BaMgF4(010)/AlAs(110) was studied in r2SCAN+rVV10, where its interfacial work of separation equals 0.864 J/m^2, its d_min (film–substrate) equals 1.89 Å and its potential step due to the interface dipole equals -1.83 eV. rhombohedral BaTiO3(11-20)/Y2Ti2O7(110), coincidence cell 2 was studied in r2SCAN+rVV10, where its interfacial work of separation equals 1.30 J/m^2, its d_min (film–substrate) equals 1.79 Å and its potential step due to the interface dipole equals 0.0349 eV. GeSe(100) covered by Ta5N6(0001) was studied in r2SCAN+rVV10 with HSE06 band edges (remark: this method failed a lab check: a barrier's change between two metals on one substrate), where its n-SBH equals 0.0560 eV and its p-SBH equals 1.28 eV. the Sr–InP(100) interface was studied in r²SCAN, where its interfacial energy per unit area (γ_int) equals -2.34 J/m^2. Within r2SCAN+rVV10, NiB(110)/BaWO4(001) (remark: this method failed a lab check: work of separation) is found to have an interfacial work of separation of 0.776 J/m^2. Within r2SCAN+rVV10 with HSE06 band edges, the SrO(100)/Ge(100) heterojunction is found to have a valence band offset (SrO relative to Ge) of -2.44 eV and a conduction band offset (SrO relative to Ge) of 1.66 eV. Within HSE06 + SOC, a Ge/Si0.625Ge0.375 heterostructure, (001) orientation, at the in-plane lattice constant of Ge is found to have a conduction band offset (Si0.625Ge0.375 relative to Ge) of -0.459 eV, a valence band offset (Ge relative to Si0.625Ge0.375) of 0.346 eV, a calculated band gap of Ge of 0.716 eV and a calculated band gap of Si0.625Ge0.375 of 0.602 eV. Ba2TaO4 (space group I4/mmm) was studied in r²SCAN, where its V/N equals 16.0 Å³/atom. Ru(0001) on CaF2(111) (fluorite structure) was studied in r2SCAN+rVV10 (remark: this method failed a lab check: a work of adhesion's change between two substrates), where its interfacial work of separation equals 0.590 J/m^2, its work of adhesion Wad (at most 2γ_metal) equals 0.593 J/m^2 and its Young–Dupré contact angle equals 145 degrees. Fm-3m BaSe(100) on Pm-3m Ca3PN(100) was studied in r2SCAN+rVV10 with HSE06 band edges, where its valence band offset (BaSe relative to Ca3PN) equals -2.31 eV and its conduction band offset (BaSe relative to Ca3PN) equals -1.26 eV. Within r2SCAN+rVV10, the Nb(110)–LaAlO3(10−10) (rhombohedral perovskite type) interface is found to have an interfacial separation of 1.46 Å. Within r2SCAN+rVV10, LaSb(100)/TaB2(0001) is found to have an interfacial work of separation of 2.38 J/m^2, a d_min (film–substrate) of 2.82 Å and a contact potential of -1.14 eV. two-layer TiBr2 was studied in r2SCAN+rVV10, where its work of adhesion equals 0.203 J/m^2, its shear stiffness Ks equals 11.1 GPa/nm and its vertical distance between the layers' facing surface atoms equals 3.20 Å. the InGaO3(0001)/ScAlN2(100) [wurtzite (11-20)] heterojunction was studied in r2SCAN+rVV10 with HSE06 band edges, where its valence band offset (InGaO3 relative to ScAlN2) equals -1.55 eV and its conduction band offset (InGaO3 relative to ScAlN2) equals -2.47 eV. VRh3(110)/Sb2S3(101), coincidence cell 2 was studied in r2SCAN+rVV10, where its d_min (film–substrate) equals 2.21 Å and its potential step due to the interface dipole equals -1.14 eV. rhombohedral BaTiO3(11-20)/Si(100), coincidence cell 2 was studied in r2SCAN+rVV10, where its d_min (film–substrate) equals 1.65 Å and its potential step due to the interface dipole equals -1.57 eV. AgV on amorphous ZrO2 was studied in r²SCAN (remark: a learned potential made the glass; this method failed a lab check: effective work function on HfO₂), where its Φm,eff equals 3.94 eV. Within HSE06 + SOC, a Zn0.8125Mg0.1875Se/CdS0.4375Se0.5625 heterostructure, (110) orientation, at the in-plane lattice constant of InP is found to have a conduction band offset (CdS0.4375Se0.5625 relative to Zn0.8125Mg0.1875Se) of -0.517 eV, a valence band offset (Zn0.8125Mg0.1875Se relative to CdS0.4375Se0.5625) of 0.0180 eV, a calculated band gap of Zn0.8125Mg0.1875Se of 2.11 eV and a calculated band gap of CdS0.4375Se0.5625 of 1.61 eV. MgAl2Se4 on MoSeS was studied in HSE06 with r2SCAN's spin-orbit shift, where its calculated band gap of MoSeS equals 1.94 eV and its calculated band gap of MgAl2Se4 equals 2.10 eV. Within r2SCAN+rVV10 with HSE06 band edges, Im-3m V(110) on Pm-3m BaZrO3(110), fit 2 (remark: this method failed a lab check: a barrier's change between two metals on one substrate) is found to have an n-SBH of 0.415 eV and a p-SBH of 4.26 eV. Within r2SCAN+rVV10 with HSE06 band edges, XeF2(101) covered by hexagonal NbN(10-10) (remark: this method failed a lab check: a barrier's change between two metals on one substrate) is found to have an n-SBH of 1.04 eV and a p-SBH of 2.84 eV. NdScO3(001)/SnO2(100) was studied in r2SCAN+rVV10, where its interfacial work of separation equals 2.64 J/m^2, its d_min (film–substrate) equals 2.00 Å and its potential step due to the interface dipole equals -2.87 eV. Within r2SCAN+rVV10, YN(100)/InGaO3(0001), coincidence cell 2 is found to have an interfacial work of separation of 1.29 J/m^2, a d_min (film–substrate) of 1.97 Å and a potential step due to the interface dipole of -1.05 eV. the Eu–Si(110) interface was studied in r2SCAN with HSE06 band edges, where its n-SBH equals 0.583 eV and its p-SBH equals 0.536 eV. Within r2SCAN+rVV10, Pa-3 PtP2(100) on Pmc21 InGaN2(100) [wurtzite (11-20)] is found to have an interfacial work of separation of 3.19 J/m^2, a d_min (film–substrate) of 1.76 Å and a potential step due to the interface dipole of 2.30 eV. Within r2SCAN+rVV10, Cd4TeSe3 (space group Pmm2) is found to have a G-modulus of 14 GPa and an elastic modulus (E) of 39 GPa. Within r2SCAN+rVV10 with HSE06 band edges, the Cu2ZnSnS4(100)/cubic ZnS(100) heterojunction is found to have a valence band offset (Cu2ZnSnS4 relative to ZnS) of 0.946 eV and a conduction band offset (Cu2ZnSnS4 relative to ZnS) of -1.13 eV. Within r2SCAN+rVV10, MgTe(10-10)/hexagonal CdS(11-20) is found to have an interfacial work of separation of 0.575 J/m^2, a d_min (film–substrate) of 2.44 Å and a potential step due to the interface dipole of 0.110 eV. V(100)/Bi(01-12) was studied in r2SCAN+rVV10, where its interfacial work of separation equals 2.37 J/m^2, its d_min (film–substrate) equals 2.78 Å and its contact potential equals -0.183 eV. Within r²SCAN, the TiSi2–BeTe(001) interface is found to have an interfacial energy per unit area (γ_int) of 1.28 J/m^2. Within r2SCAN+rVV10, Ru(0001)/single-layer SnS (remark: the sheet didn't stay whole) is found to have a work per unit area to rigidly separate the interface of 2.97 J/m^2, an interfacial spacing of 2.37 Å, a contact work function of 5.08 eV and a shift of the vacuum level caused by the 2D overlayer of -0.717 eV. Within r2SCAN+rVV10, R-3c Ga2O3(01-12) on F-43m GaP(110) is found to have an interfacial work of separation of 0.987 J/m^2, a d_min (film–substrate) of 1.67 Å and a potential step due to the interface dipole of -1.01 eV.